Calculated properties

Within r²SCAN, trigonal WMo3N4 (tungsten molybdenum nitride) (space group P3m1, no. 156) (P3m1 order with 6% unlike pairs) is found to have a formation energy per atom of -0.4 eV atom⁻¹.